First-principles data

| crystal | symmetry | system | method | remark | result |
|---|---|---|---|---|---|
| ZrGeSi2O8 | C2 | - | DFT-PBE | doubtful | directionally averaged hole effective mass (harmonic mean) 3.247 m_0 |
| Hf2GeO6 | P-3m1 | - | DFT-PBEsol | - | directionally averaged hole effective mass (harmonic mean) 0.967 m_0 |
| NaLiAs2Se4 | Cm | - | DFT (LDA) | - | directionally averaged hole effective mass (harmonic mean) 0.442 m_0 |
| HfZrTi2O8 | C2/m | - | DFT-r2SCAN | - | directionally averaged hole effective mass (harmonic mean) 1.960 m_0 |
| Ga3AlAs4 | Pmm2 | - | DFT-PBEsol | - | directionally averaged hole effective mass (harmonic mean) 0.113 m_0 |
| YTaO4 (yttrium tantalate) | P-4m2 | - | DFT-r2SCAN | - | directionally averaged hole effective mass (harmonic mean) 1.385 m_0 |
| BaSrTi2O6 (BST50) | I4mm | shear strain of +1.5% between the [001] and [100] directions | DFT-PBE | doubtful | directionally averaged hole effective mass (harmonic mean) 1.274 m_0 |
| W3MoSSe7 | P3m1 | - | optB88-vdW | - | directionally averaged hole effective mass (harmonic mean) 1.008 m_0 |
| LaYAl2O6 | I-42m | -3% (001) biaxial strain | DFT-PBE | doubtful | directionally averaged hole effective mass (harmonic mean) 0.956 m_0 |
| cinnabar (mercuric sulfide) | - | -3% biaxial (0001) strain at constant perpendicular cell length | PBE+D3(BJ) | - | directionally averaged hole effective mass (harmonic mean) 1.344 m_0; E_strained − E_unstrained 7.978 meV atom⁻¹; half-trace of the in-plane stress tensor (compression negative) -1.923 GPa |
| Al2PAs | P-4m2 | - | revTPSS | - | directionally averaged hole effective mass (harmonic mean) 0.311 m_0 |
| GePN3 | Amm2 | - | DFT-PBE | - | directionally averaged hole effective mass (harmonic mean) 0.851 m_0 |